First-principles data

Crystal  Symmetry  Theory  C44 [GPa]  Poisson's ratio ν$_{H}$ in the Hill approximation
Sb$_{2}$SSe$_{2}$  R-3m  DFT (LDA)  34.06  0.245
PdAgZn$_{2}$  Fm-3m  DFT-PBEsol  76.57  0.401